{"formula": "GaGdPd2", "sg": "Pnma", "case": "(100) face", "xc": "r²SCAN", "work function [eV]": 2.8}
{"formula": "Fe3Ni13", "sg": "Im-3m", "case": "(111) face", "xc": "r²SCAN", "work function [eV]": 5.0}
{"formula": "Au5Li6Na", "sg": "Immm", "case": "(112) face", "xc": "r²SCAN", "work function [eV]": 2.8}
{"formula": "CoAuSn2", "sg": "P-3m1", "case": "(01-11) surface, no spin", "xc": "RPBE", "work function [eV]": 4.3}
{"formula": "Sc6S5", "sg": "C2/m", "case": "(10-1) surface", "xc": "r²SCAN", "work function [eV]": 2.8}
{"formula": "BMoNb", "sg": "Cmcm", "case": "(061) face", "xc": "r²SCAN", "work function [eV]": 4.5}
{"formula": "SrPd", "sg": "Cmcm", "case": "(010) surface", "xc": "r²SCAN", "work function [eV]": 2.5}
{"formula": "Mn3Fe", "sg": "Immm", "case": "(010) surface", "xc": "r²SCAN", "work function [eV]": 4.5}
{"formula": "Al2Li3Ni4", "sg": "P-3m1", "case": "(0001) face, spin polarisation off", "xc": "r²SCAN", "work function [eV]": 2.6}
{"formula": "Ta6S", "sg": "C2/c", "case": "(001) surface", "xc": "r²SCAN", "work function [eV]": 4.1}
{"formula": "Ca3Ge4Ni4", "sg": "Immm", "case": "(121) face, spin polarisation off", "xc": "r²SCAN", "work function [eV]": 3.5}
{"formula": "Hf2MgNi9", "sg": "R-3m", "case": "(10-11) face", "xc": "r²SCAN", "work function [eV]": 4.1}
{"formula": "LaGeBi", "sg": "Cmcm", "case": "(021) surface", "xc": "r²SCAN+rVV10", "work function [eV]": 4.3}
{"formula": "Rh3SrZn2", "sg": "P6/mmm", "case": "(21-30) face", "xc": "r²SCAN+rVV10", "work function [eV]": 3.5}
{"formula": "CaGaP", "sg": "Pnma", "case": "(210) face", "xc": "r²SCAN+rVV10", "work function [eV]": 3.6}
{"formula": "SnTeTm2", "sg": "I4_1/amd", "case": "(001) face", "xc": "r²SCAN", "work function [eV]": 4.0}
{"formula": "Ag2LiMg2", "sg": "Cmcm", "case": "(131) face", "xc": "r²SCAN", "work function [eV]": 3.5}
{"formula": "FeNb6Rh", "sg": "Pm-3", "case": "(211) face", "xc": "r²SCAN", "work function [eV]": 3.9}
{"formula": "DyNiGa2", "sg": "Cmcm", "case": "(112) surface, no spin", "xc": "r²SCAN", "work function [eV]": 4.0}
{"formula": "Ti4Ni4Si7", "sg": "I4/mmm", "case": "(301) surface, no spin", "xc": "r²SCAN", "work function [eV]": 4.7}
{"formula": "Mn3Pt", "sg": "P6_3/mmc", "case": "(10-13) face", "xc": "r²SCAN", "work function [eV]": 4.1}
{"formula": "Ca2SiZn5", "sg": "Amm2", "case": "(110) face", "xc": "r²SCAN", "work function [eV]": 3.8}
{"formula": "W3Ge4", "sg": "I4/mmm", "case": "(114) surface", "xc": "r²SCAN", "work function [eV]": 4.9}
{"formula": "OsTi5", "sg": "Cmmm", "case": "(150) face", "xc": "r²SCAN", "work function [eV]": 3.7}